First-principles data

Compound & System & Functional & Interfacial work of adhesion to (111)-oriented nickel, with both relaxation and energies from an ML potential rather than DFT [J/m²] & Wetting ratio with the nickel (111) surface predicted by a machine-learning force field on a geometry optimised by that force field and not by DFT & Interfacial energy γ$_{int}$ against Ni(111) computed and optimized with a machine learning interatomic potential without DFT optimization [J/m²] \\
\hline
epsilon-dititanium nitride & partner: Ni(111), face: (0 0 1) & a learned potential, on a structure that it relaxed and DFT didn't & 4.01 & 0.84 & 1.57 \\